InAgZr6 in Pm-3, #200; DFT (r2SCAN); lattice constant a: 5.589 Å; density: 7.326 g/cm³; mean distance to the nearest neighbour: 2.851 Å; mean distance from Zr to its 14 nearest neighbours: 3.247 Å